Q: What does RPBE//rev-vdW-DF2 give for the loss of one Cl atom from adsorbed RhCl(PF₃)₂ to the Rh(211) surface, leaving Rh(PF₃)₂* and Cl*, at an aluminum precoverage of 5.6 atoms per nm² (1.78 nm² surface supercell) (remark: an adsorbed state may be short-lived; it may split as it lands)?
A: The forward activation barrier from the adsorbed reactant is 0.02 eV.

Q: What does LAK on r2SCAN geometries give for an O atom (bonded to 1 In and 2 Ga at 1.84 to 2.12 Å) in indium gallium oxide (amorphous, 1 In per 5 Ga) (no defects, quench #8) (remark: such values missed their lab check; a learned potential made the glass)?
A: The ¹⁷O C_Q is 4.66 MHz.

Q: What does rev-vdW-DF2//r2SCAN+rVV10 give for the reaction Ni* + 2 CH3COOH(g) → Ni(CH3COO)2(g) + H2(g) at the added Ni atom (originally bonded to 3 Ni) on Ni(111) (one adatom) (surface unit cell of 1.30 nm²) (remark: not checked against measurements; a structure isn't fully relaxed; another spin state is close in energy)?
A: The overall reaction energy, normalized per atom removed is 0.23 eV.

Task: estimate the r2SCAN+rVV10 result for the band of the Si-N stretch of NH2 bonded to Hf and Si (mixed with the motion of the slab's own bonds; symmetric Si-N stretch of N bonded to Hf and two Si; 5 modes per cell) at the reacting site after the step N-HfCl2(NH2)* + NH3 → N-HfCl(NH2)2* + HCl (earlier: HfCl4 binds at N-H and loses Cl as HCl, then NH3 replaces the grafted group's Cl with NH2, releasing HCl) on β-Si₃N₄(0001) functionalized with NH₂ at 6.0/nm² and NH at 6.0/nm² (1.5 nm² supercell) (remark: such values missed their lab check in r2SCAN+rVV10; the product may have lower forms; less sure, as it couples to atoms that were held).
Answer: harmonic vibrational frequency of the band's lowest mode 770 cm-1, position of the band's highest-lying mode in the harmonic approximation 846 cm-1, ω_harm for an E-field along the surface normal 840 cm-1 and ν̃_harm for in-plane polarised light 818 cm-1

Q: What does HSE06 on r2SCAN+rVV10 geometries give for Li-Ti co-doped wurtzite GaN with 12.5% Li and 25% Ti on the cation sites (fully relaxed Ga₃₀Ti₁₂Li₆N₄₈ supercell, one special quasi-random structure) (remark: this method missed its lab check)?
A: The calculated electronic band gap (counting any defect levels) is 2.32 eV.

Q: What does ωB97X-D3(BJ) give for gaseous ZrCl3(dmae) (name: trichloro(2-dimethylaminoethoxo)zirconium)?
A: The Hirshfeld charge q(Zr) is 0.61 e, the minimum Hirshfeld charge on a single Cl atom is -0.23 e, the highest net charge on an individual chlorine atom from Hirshfeld population analysis is -0.21 e and the Hirshfeld charge on the 2-dimethylaminoethoxo ligand is 0.05 e.

Task: estimate the HSE result for oxygen interstitial (O_i) in amorphous In-Ga oxide with In:Ga = 2:1 (at a site where it rests at charge 0 as a peroxide ion, with O bonded to Ga at 2.14 Å, In at 2.24 Å, In at 2.44 Å, and O bonded to Ga at 2.05 Å, In at 2.23 Å, In at 2.40 Å, In at 2.63 Å) (remark: a learned potential made the glass; not checked against measurements, and a related check on crystals missed; a single hole may be bound too weakly; one site in one model; a lower form of another sort isn't counted).
Answer: effective two-electron correlation energy (U_eff) -0.44 eV

Q: What does rev-vdW-DF2 give for the band of the Si-O stretch of OH bonded to Si (mixed with the bend of OH bonded to Si; motion of the slab's own bonds; the lower in wavenumber of 2 such; one mode per cell) at the reacting site after the step O-SiMe3* + AlMe3 → O-AlMe2* + SiMe4 (earlier: SiMe3(NMe2) binds at O-H and loses NMe2 as HNMe2) on OH-terminated α-cristobalite SiO₂(101) with 4.9 single Si-OH groups per nm² (1.6 nm² supercell) (remark: such values missed their lab check in r2SCAN+rVV10; the product may have lower forms)?
A: The harmonic normal-mode frequency is 909 cm-1.

Q: What does binary-encounter-Bethe (BEB) theory on G0W0 levels//ωB97X-D3(BJ) give for gaseous SiCl2(CO) (name: carbonyldichlorosilicon) (remark: not checked against measurements)?
A: The electron-impact TICS at 10 eV is 0.0496 Å², the electron-impact TICS at 12 eV is 0.481 Å², the electron-impact TICS at 15 eV is 2.10 Å², the electron-impact TICS at 20 eV is 5.15 Å², the electron-impact TICS at 30 eV is 9.40 Å² and the electron-impact TICS at 50 eV is 12.6 Å².

Task: estimate the r2SCAN+rVV10 result for the reaction S-H* + SiH3(NiPr2) → S-SiH3* + HNiPr2 (first ligand exchange) on zinc-blende ZnS(110), one H₂S per top Zn site, one third split into SH and H (surface cell area 1.22 nm²) (remark: the reference surface relaxed to a lower form).
Answer: bond distance of the new Si-S bond in the product state 2.22 angstrom

Task: estimate the r²SCAN result for Cᵢ diffusion in Zr in P6₃/mmc (at the top of the highest barrier on the 3D diffusion pathway, 5 Zr neighboring C).
Answer: ħω of C (softer of two modes perpendicular to the path, fixed host) 50 meV and higher C vibrational frequency ħω normal to the jump path in a rigid host lattice 80 meV

Q: What does RPBE on rescaled r2SCAN geometries give for an extra O atom in amorphous Ti47N33O20 (mean over cells, without zero-point energy) (remark: not checked against measurements; a cell of the glass isn't fully settled; the settled glass's own saddles weren't calculated, which makes the barrier unsure; one hop may have a higher saddle; an unconverged hop may be higher; exchange with the host's own atoms wasn't searched, and may be easier; for H in metallic glasses such barriers are mostly above the measured ones; a learned potential made the glass)?
A: The Ea per atom for permeation from triplet O₂(g) is -1.50 eV.

Task: estimate the LAK on r2SCAN geometries result for an O atom (bonded to 3 Ga at 1.87 to 2.09 Å) in indium gallium oxide (amorphous, 1 In per 2 Ga) (no defects, quench #4) (remark: such values missed their lab check; a learned potential made the glass).
Answer: ¹⁷O C_Q 3.48 MHz

Q: What does HSE give for substitutional beryllium complexed with a lattice vacancy in C in Fd3̄m (charge -3, spin 1/2, about Cs symmetry, nucleus: C with 3 C at 1.49 to 1.52 Å, with the most spin, mean of 2 alike)?
A: The isotropic HFCC for ¹³C is 209 MHz, the b(¹³C) (where A∥ = a + 2b) is 37.3 MHz, the integrated spin magnetization in the atom's Voronoi volume is 0.346 electrons, the site-projected net spin of s character (PAW sphere) is 0.035 electrons and the p contribution to the site's PAW-sphere spin magnetisation is 0.207 electrons.

Task: estimate the RPBE//rev-vdW-DF2 result for the reaction SiI3OCH3* → CH3O* + SiI3* on Si-terminated HfSi(210) (axes b < c < a) (remark: not checked against measurements; an adsorbate has partly split).
Answer: reaction energy at infinite separation of the adsorbed species -0.57 eV

Q: What does B3LYP-D4/C-PCM give for the aqueous oxidation of the Si-Sb bond of SiH2(OH)-SbH2 (a cluster model of antimony-doped silicon) by H2O2 with NH3 (+3 explicit H2O, [preassociated etchant] = 1 M, stepwise oxidation) (remark: this method missed its lab check)?
A: The Gibbs free energy increase at 25 °C between the two points that define the ωB97M-V barrier is 57.7 kJ mol⁻¹.

Q: What does LDA on r2SCAN+rVV10 geometries give for a short-circuited TiN(111)/Hf₀.₅Zr₀.₅O₂(001)/TiN(111) capacitor with a polar Pca2_1 film and N-terminated electrodes (film: 8 cation layers of ordered alloy, electrodes: rock-salt TiN strained to film, model: abrupt and single-domain, P reference: cubic fluorite, top interface: 1/2 H added per outermost cation, P direction: away from top) (remark: not checked against measurements; an electrode reconstructed)?
A: The electric field in the film perpendicular to the interfaces (positive in the polarisation direction) is 12.5 MV/cm.

Task: estimate the GGA-PBEsol result for Pbcn-phase Hf₀.₇₅Zr₀.₂₅O₂ with Ga substituting 6.25% of the cations, compensated by O vacancies at 1.56% of O sites (fully relaxed Hf₂₃Zr₇Ga₂O₆₃ supercell, one special quasi-random structure) (remark: not checked against measurements).
Answer: relative energy with respect to the ferroelectric Pca2_1 phase 67.4 meV per formula unit

Task: estimate the transition-state theory with Eckart tunneling on PBE0-D3(BJ)//ωB97X-D3(BJ) result for RhH(CO)₄ + SiHCl → Rh(SiH₂Cl)(CO)₄ (insertion, gas phase) (remark: the same calculation in ωB97M-V missed its lab check on rates; may be far slower at low pressure).
Answer: log10(k∞/cm³ molecule⁻¹ s⁻¹) at 100 °C -9.6, log10(k∞/cm³ molecule⁻¹ s⁻¹) at 200 °C -10.3, log10(k∞/cm³ molecule⁻¹ s⁻¹) at 300 °C -10.9 and log10(k∞/cm³ molecule⁻¹ s⁻¹) at 400 °C -11.3

Q: What does PBEsol + non-self-consistent spin-orbit coupling on rescaled r2SCAN geometries give for a freestanding 1.86-nm-thick (110)-oriented thin film of RuSi in Pm3̄m (9-atomic-layer-thick film)?
A: The DOS at EF is 0.269 states/(eV atom).

Task: estimate the r2SCAN+rVV10 result for one triplet O2 molecule in amorphous GeO2 (at one cell's bottleneck, in a ring of 8 Ge and 8 O atoms, centred 2.1 Å from the nearest atom of the undisturbed glass, closest contact O to O 2.54 Å, at the transition state) (remark: a learned potential made the glass; the search can miss sites where the gas takes an electron or reacts).
Answer: QTAIM charge of the molecule -0.04 e, molecular spin population as a fraction of that of the isolated molecule 0.98, molecular bond length 1.222 angstrom, maximum host-atom displacement 0.45 angstrom and strain energy of the glass network 0.26 eV

Task: estimate the rev-vdW-DF2 result for HI adsorbed on Mo(321) precovered with 5.4 I per nm² (1.11 nm² cell).
Answer: I–H bond distance in the adsorbate 1.64 angstrom

Task: estimate the RPBE + harmonic transition-state theory on rescaled rev-vdW-DF2 geometries and vibrations result for outdiffusion of atomic oxygen at the aluminum/rhodium-terminated RhAl(110) surface (1.3 O/nm², subsurface (≤ 2.15 Å deep) → surface, most stable site of each) (remark: not checked against measurements).
Answer: log₁₀[k(200 °C)/s⁻¹] 11.5, log₁₀[k(300 °C)/s⁻¹] 11.7 and log₁₀[k(400 °C)/s⁻¹] 11.8

Task: estimate the G0W0@ωB97X-D3(BJ)//ωB97X-D3(BJ) result for gaseous Al(hfac) (name: (hexafluoroacetylacetonato)aluminium) (remark: not checked against measurements).
Answer: binding energy of occupied level 8 counted down from the HOMO, degenerate levels counted once 15.9 eV, binding energy of occupied level 9 counted down from the HOMO, degenerate levels counted once 16.5 eV, binding energy of occupied level 10 counted down from the HOMO, degenerate levels counted once 16.6 eV, binding energy of occupied level 11 counted down from the HOMO, degenerate levels counted once 17.4 eV, binding energy of occupied level 12 counted down from the HOMO, degenerate levels counted once 17.4 eV and binding energy of occupied level 13 counted down from the HOMO, degenerate levels counted once 17.4 eV